Formula	Space group	System	Functional	Remark	Result
aqueous cleavage of the Si-O bond of Si(OH)3-OAl(OH)3⁻ (a cluster model of a silicate of Al) by HF	-	3 additional explicit water molecules, 1 M etchant, associative mechanism	PBE0-D3(BJ)/SMD//B3LYP-D4	this method missed its lab check; includes the metal's uptake of water; the metal may hold too few waters; forms with a further bridge, which can be much lower, were left out	ΔG$_{PC}$ relative to isolated reactants (T = 25 °C) -1.6 kJ/mol
cleavage of the MoH$_{2}$Cl$_{3}$–Cl bond in gas-phase MoH$_{2}$Cl$_{4}$	-	-	PBE0-D3(BJ)//ωB97X-D3(BJ)	not checked against measurements; the neutral has a lower form	bond strength (BDE, 0 K) 1.92 eV
GaMe3 adsorbed on TiN(111), with a full layer of O in the places of the next N, and H on one O in three	-	non-dissociative adsorption, θ = 1.08 nm⁻²	rev-vdW-DF2	not checked against measurements; an idealized termination	adsorption energy E$_{ads}$ (negative = exothermic) -0.95 eV
the gas-phase reaction AlH2(dmap) → AlH2(CH3N(CH2)CH3) + CH3CHO	-	dmap: 1-dimethylamino-2-propoxide	r²SCAN+rVV10//PBE0-D3(BJ)	the same calculation in ωB97M-V missed its lab check on main-group barriers; the saddle lies below the separated products	activation enthalpy at 298 K (one step) 234.0 kJ/mol
gas-phase reaction BH2(NiPr2) → BH2 + NiPr2	-	-	a collision-limit estimate on PBE0-D3(BJ)	not checked against measurements	log10 of an upper bound on the high-pressure rate constant in s⁻¹ at 200 °C -39.2; log10 of an upper bound on the high-pressure rate constant in s⁻¹ at 300 °C -28.9; log10 of an upper bound on the high-pressure rate constant in s⁻¹ at 400 °C -21.7
the gas-phase protolysis Si(CH3)4 + HCOOH → Si(CH3)3(OCHO) + CH4	-	-	ωB97X-D3(BJ)	-	internuclear separation of the reacting Si–C bond in the first reactant 1.88 angstrom; Mayer bond order of the reacting Si-C bond in the first reactant 1.12; Si Hirshfeld charge (first reactant) 0.39 e; d(H–O) of the reacting bond in the second reactant 0.97 angstrom; Mayer's bond order for the reacting hydrogen-oxygen bond in the second-listed reactant 0.95
wurtzite AlN	P63mc	interstitial C, charge +1, spin 1/2, about Cs symmetry, nucleus: C with 1 N at 1.24 Å and 2 Al at 1.95 to 1.96 Å, part of the defect, 1.24 Å from the atom with the most spin	HSE06 hybrid DFT	-	¹³C hyperfine A-tensor eigenvalue closest to zero -48.6 MHz; intermediate-magnitude principal value of the ¹³C hyperfine tensor 50.0 MHz; A(¹³C) principal value (largest in magnitude) -54.9 MHz; core polarisation term of the ¹³C isotropic HFCC -35.6 MHz
In$_{0.5}$Ga$_{0.5}$P(001)-2×2:H	-	reaction Zn(CH3)2(g) + H* → ZnCH3* + CH4(g) (exchange with a surface group; the molecule's C atom bonds to the surface group's H atom, and the rest of the molecule stays on the surface) at a surface P atom, one H per dimer, 1.28 nm² cell	RPBE//r²SCAN+rVV10	not checked against measurements; one random arrangement of the alloy	barrier height referenced to the adsorbed state 0.93 eV; transition-state energy relative to the separated reactants 1.22 eV; reverse activation energy from the adsorbed products 1.93 eV; overall energy barrier including desorption (largest rise from any state to a later one) 1.22 eV
polar orthorhombic Hf$_{0.5}$Zr$_{0.5}$O$_{2}$ (space group 29) with cation-site Sc at 6.25% and compensating O vacancies on 1.56% of the O sublattice	-	film orientation (001), +1% biaxial strain, Hf$_{15}$Zr$_{15}$Sc$_{2}$O$_{63}$ simulation cell, one quasi-random structure	DFT-LDA	not checked against measurements	a 5.239 angstrom; b-axis lattice constant 5.046 angstrom; lattice constant c 4.991 angstrom
non-crystalline In-Zn oxide of metal composition In:Zn = 2:1	-	O atom (bonded to 1 In and 3 Zn; 2.62 Å from the defect) at an O vacancy holding one H (charge -1; as H on metal; the missing O was bonded to 3 In and 1 Zn; nearest metals Zn at 1.8 Å, In at 1.8 Å, In at 2.2 Å, Zn at 2.9 Å and In at 3.2 Å)	LAK on r²SCAN geometries	such values missed their lab check; a learned potential made the glass; it may ionize in a larger cell; metals trap two of the electrons, and in HSE06 such forms are almost never as stable as charge +1; the sign means little, as η is near 1	C_Q(¹⁷O) -1.91 MHz
Hf$_{0.5}$Zr$_{0.5}$O$_{2}$:Ce (Pca2₁, Ce on 6.25% of cation sites)	-	coherent with the (111) plane of the polar phase at 0% biaxial strain, in its own most stable orientation, one SQS supercell (Hf$_{15}$Zr$_{15}$Ce$_{2}$O$_{64}$)	HSE06 on r²SCAN+rVV10 geometries	not checked against measurements	calculated energy band gap (counting any defect levels) 3.99 eV
gaseous SnH2(CF3)	-	name: dihydrido(trifluoromethyl)tin	ωB97M-V//ωB97X-D3(BJ)	-	Sn 5p component of the MO emptied upon vertical ionization 66 %; Sn 5s component of the MO emptied upon vertical ionization 13 %; H 1s component of the MO emptied upon vertical ionization 8 %; weight of the vertical-ionisation hole orbital outside the span of the occupied free-atom shells 5 %; RMS radius of the vertically ionized orbital 1.8 angstrom